DFT results

Crystal, Space group, System, Theory, Remark, Electron affinity χ [eV], experimental value
stannic oxide (SnO2), "Fd-3m, #227", "(001) facet, 6.7 Å thick film", DFT (r2SCAN), -, 4.88, SnO2 (P42/mnm): electron affinity 4.9 eV
ordered CuIn0.5Al0.5Te2(100) surface, "I-42m, #121", 12.2 Å thick film, DFT (PBEsol), -, 3.87, -
GaB4As5(100) surface, "Imm2, #44", 3.5 Å thick film, PBEsol+D3(BJ), -, 4.14, -
SiTe, Cmc21, "sheet, 1 layer", HSE06+D3, -, 3.70, -
IrLi4O4(110) surface, "I4/m, #87", 10.1 Å thick film, hybrid DFT (HSE06), not the ground state, 2.92, -
V3Mg2O8(100) surface, "C2/m, #12", 9.8 Å thick film, DFT (r2SCAN), -, 3.04, -
K2NiF4-type barium orthostannate(100) surface, -, 8.3 Å thick film, DFT (PBEsol), -, 2.12, -
Be2MgN2(10-11) surface, "P-3m1, #164", 6.8 Å thick film, DFT (PBEsol), -, 1.36, -